{"compound": "ScAl", "space_group": "Pm-3m, no. 221", "system": "Mg dissolved, Δμi ≤ 0 and vacancy E_f ≥ 0 as the only bounds on the rich limits, no limits from other compounds", "method": "RPBE on r2SCAN geometries", "remark": "the same calculation in r2SCAN missed its lab check; this route is in doubt", "equilibrium activation energy for diffusion by the Sc vacancy mechanism, relative to its most stable site (Sc-rich limit) [eV]": 3.56, "equilibrium activation energy Q for diffusion via Al vacancies in the Sc-rich limit, measured from its lowest-energy site [eV]": 2.91, "equilibrium activation energy Q for diffusion via Sc vacancies in the Al-rich limit, measured from its lowest-energy site [eV]": 1.52, "equilibrium activation energy for diffusion by the Al vacancy mechanism, relative to its most stable site (Al-rich limit) [eV]": 4.33}